{"formula": "ScTiV2P2", "sg": "I4mm", "xc": "RPA@r²SCAN", "formation energy [eV per atom]": -1.1}